Compound  Space group  Case  Functional  Remark  Result
Cu2NiO3  Pmmn  -  MACE-MPA-0 (machine-learned potential)  not the ground state  bulk modulus 110 GPa
MnRhP  P31m, No. 157  Ru dopant on a Rh site (RuRh), 1 of 9 replaced  LDA  -  density of states within about 0.4 eV of the Fermi level 0.699 states/eV per atom; spin polarisation near the Fermi level -24.32 %; net spin moment of the cell 27.18 μB; largest spin moment on one atom 2.979 μB
NbNi$_8$  -  (100)-oriented film, approximately 11 Å thick, {110} in cubic notation, with cobalt replacing the outermost nickel  PBEsol  -  mean distance to the nearest neighbour 2.425 Å; height between the outermost atoms 9.913 Å; distance from a replaced site to the nearest atom of the rest of the film 2.319 Å
Y$_2$ScIn$_3$Se$_6$  C2/m, No. 12  Tl dopant on an In site (TlIn) (site 2 of 2), 1 of 12 replaced  MS1  -  calculated widest gap near the Fermi level 0.822 eV; calculated gap between filled and empty levels 0.822 eV
magnesium telluride  Imm2, No. 44  neutral O in an interstitial position ($\mathrm{O_{i}}$), +0.5% biaxial strain in the (110) plane, 32-atom supercell  PBEsol  -  largest shift of a host atom 0.824 Å
Co2CuSn4  R-3m  (10-11) surface, 3.5 Å film  HSE06  doubtful: it includes the strain energy of another functional's geometry  surface energy 0.97 J/m²
Ti3Ir2NiIn2Al  Amm2  (010) surface, 12.6 Å film  r2SCAN-L  doubtful: it includes the strain energy of another functional's geometry  surface energy 1.70 J/m²
PtPdIn  C2/m  (010) surface, 6.2 Å film  BLYP  -  work function 4.16 eV
Fr$_2$RbSb  P6$_3$/mmc, No. 194  -  PBEsol  -  lowest optical phonon at the zone centre (negative if imaginary) 26.01 cm⁻¹
MgZn2HgSTe3  Amm2  -  PBEsol+D3  doubtful: the gap is so narrow that the bands may be inverted  hole mass (harmonic mean over directions) 0.107 m_e
ordered PdNiGe$_{0.5}$Si$_{0.5}$  P4mm, No. 99  neutral vacancy on the Pd sublattice (VPd) (next to 4 Ge, 4 Ni, 4 Pd and 1 Si), vs. pure elements, 24 atoms/cell  mBEEF  doubtful: it includes the strain energy of another functional's geometry  defect formation energy 1.92 eV
Co9PdB4P2  P1  close pair  HSE06  -  density of states within about 0.4 eV of the Fermi level 0.159 states/eV per atom; spin polarisation near the Fermi level 25.24 %; net spin moment of the cell 24.02 μB; largest spin moment on one atom 1.728 μB
CuAgCl$_8$  C2, No. 5  -  r2SCAN+D3(BJ)  doubtful: two programs disagree under rev-vdW-DF2  lattice constant b 13.08 Å
Mg$_6$CuGa$_2$  P$\bar{6}$2m, No. 189  neutral Ga-on-Mg antisite defect (GaMg) (13-fold site), cell size N$_{atoms}$ = 27  PBEsol  -  density of states within about 0.4 eV of the Fermi level 0.379 states/eV per atom
TiNbNi$_2$Zn$_2$  -  (10$\bar{1}$0)-oriented film, thickness ~15 Å, Pt replacing the outermost Ni atoms  r²SCAN  -  density of states within about 0.2 eV of the Fermi level 0.649 states/eV per atom
(11$\bar{2}$0) ZnInPS surface  R3m, No. 160  d$_{slab}$ = 4.0 Å  PET-MAD-S 1.6 (machine-learned potential)  -  surface energy 0.48 J/m²